Simulation summary

We ran RPBE on Cl substituting for Al at the Σ5 (310)[001] symmetric tilt grain boundary in θ-CuAl2 (1.1 solute atoms per nm²) (remark: not checked against measurements; may include another fault beside the boundary) and found that its segregation energy at the most favourable site relative to the corresponding bulk CuAl2 site, negative if bound is -1.19 eV.